DFT results

Gd3Au4Al2 (C2/m, monoclinic) was studied in r2SCAN, where its states at the Fermi level per eV per atom of its element (Gd 5d) equals 0.71, its states at the Fermi level per eV per atom of its element (Gd 4f) equals 0.052, its states at the Fermi level per eV per atom of its element (Au 5d) equals 0.070 and its states at the Fermi level per eV per atom of its element (Al 3p) equals 0.55.

CaNi2GeN (Cmcm, orthorhombic) was studied in r2SCAN, where its states at the Fermi level per eV per atom of its element (Ca 3d) equals 0.18, its states at the Fermi level per eV per atom of its element (Ni 3d) equals 0.61, its states at the Fermi level per eV per atom of its element (Ge 4s) equals 0.052, its states at the Fermi level per eV per atom of its element (Ge 4p) equals 0.28 and its states at the Fermi level per eV per atom of its element (N 2p) equals 0.50.

Within r2SCAN, AuAs (P42/mmc) is found to have a states at the Fermi level per eV per atom of its element (Au 5d) of 0.069, a states at the Fermi level per eV per atom of its element (As 4s) of 0.037 and a states at the Fermi level per eV per atom of its element (As 4p) of 0.20.

Within r2SCAN, Mg3Rh3Ge (R-3m, rhombohedral) is found to have a states at the Fermi level per eV per atom of its element (Rh 4d) of 0.16, a states at the Fermi level per eV per atom of its element (Ge 4s) of 0.009 and a states at the Fermi level per eV per atom of its element (Ge 4p) of 0.29.

Within r2SCAN+rVV10, La4GeSbS2 (P2/m, monoclinic) is found to have a states at the Fermi level per eV per atom of its element (S 3p) of 0.045.

PbEuBr4 (R-3m, rhombohedral) was studied in r2SCAN+rVV10, where its states at the Fermi level per eV per atom of its element (Pb 6s) equals 0.00, its states at the Fermi level per eV per atom of its element (Pb 6p) equals 0.018, its states at the Fermi level per eV per atom of its element (Eu 5d) equals 0.002, its states at the Fermi level per eV per atom of its element (Eu 4f) equals 0.66 and its states at the Fermi level per eV per atom of its element (Br 4p) equals 0.003.

TiIr6Zn5 (Immm) was studied in r2SCAN, where its states at the Fermi level per eV per atom of its element (Ti 3d) equals 0.30, its states at the Fermi level per eV per atom of its element (Ir 5d) equals 0.46 and its states at the Fermi level per eV per atom of its element (Zn 3d) equals 0.026.

Within r2SCAN, BaPd2P4 (I4/mmm, tetragonal) is found to have a states at the Fermi level per eV per atom of its element (Ba 5d) of 0.12, a states at the Fermi level per eV per atom of its element (Pd 4d) of 0.26 and a states at the Fermi level per eV per atom of its element (P 3p) of 0.21.